DFT results

* MgZnSn2As4 (No. 82): r²SCAN enthalpy of formation -0.33 eV/atom
* DyMn2Si2 (No. 139): r²SCAN rigidity modulus 90 GPa, tensile modulus 220 GPa